bare TiN(100), surface Ti atom (bonded to 5 N, and to O of the adsorbate; 0.5 Å above the adsorbate-free surface's top heavy atom) beside reacted N2O (split into N2 (on Ti) and O (on Ti)), coverage 0.86 per nm² by RPBE ΔSCF on r²SCAN+rVV10 geometries (remark: its lab check passed, but had no case like this; its calibration, in a metal, may not carry over; other products may be lower) -> BE(Ti 2p3/2) relative to the Fermi edge with single-line experimental calibration 455.03 eV